Calculated properties

When SrCaAu2As2 (P-6m2) is calculated with r²SCAN+rVV10, the density is 8.04 g/cm³, the energy above competing phases is 0 meV/atom, the cohesive energy is 4.00 eV/atom and the states at Fermi level is 0.03 per eV per atom. We ran r²SCAN+rVV10 on K₂ZnSn (P6₃/mmc, no. 194) and found that its formation energy is -0.17 eV/atom.